First-principles data

Calculations on the reaction O-H* + O-Ti(NEt2)3* → (O)2Ti(NEt2)2* + HNEt2 (later ligand exchange; following O-H* + Ti(NEt2)4 → O-Ti(NEt2)3* + HNEt2; the grafted Ti is bonded to one O of the surface) on OH-terminated anatase TiO2(001) with 4.7 terminal OH groups per nm² (1.28 nm² cell) with r²SCAN+rVV10 (remark: may be largely strain) yield a length of the newly formed Ti-O bond in the product of 1.91 angstrom.